Calculations on Sr2Pt3AuGa4 in P-4m2 with DFT-r2SCAN yield an unscreened intraband plasma energy of 4.71 eV, a lowest unscreened intraband plasma energy over electric-field directions of 3.34 eV, a lowest plasmon excitation energy of 12.24 eV, a plasmonic quality factor −ε_1/ε_2 at 633 nm of 0.65, a solar energy absorption of an opaque layer of 31 % and a visible light transmittance of a 10 nm film of 30 %. With DFT-r2SCAN, we obtain for CaY3Fe in Pm-3m an unscreened intraband plasma energy of 2.90 eV, a lowest plasmon excitation energy of 10.95 eV, a plasmonic quality factor −ε_1/ε_2 at 633 nm of 0.29, a solar energy absorption of an opaque layer of 44 %, a visible light transmittance of a 10 nm film of 32 % and a mean imaginary part of the interband dielectric function from 800 to 2500 nm of 28. With r2SCAN+rVV10, we obtain for Y2InS in R-3m an unscreened intraband plasma energy of 3.77 eV, a lowest unscreened intraband plasma energy over electric-field directions of 3.26 eV, a lowest plasmon excitation energy of 13.10 eV, a plasmonic quality factor −ε_1/ε_2 at 633 nm of 0.21, a solar energy absorption of an opaque layer of 46 % and a visible light transmittance of a 10 nm film of 31 %. Calculations on BaLaCuSi3 in Fmmm with DFT-r2SCAN yield an unscreened intraband plasma energy of 2.31 eV, a lowest unscreened intraband plasma energy over electric-field directions of 1.79 eV, a lowest plasmon excitation energy of 12.34 eV, a solar energy absorption of an opaque layer of 56 %, a visible light transmittance of a 10 nm film of 31 % and a hyperbolic spectral bandwidth Δ(ħω) of 0.00 eV.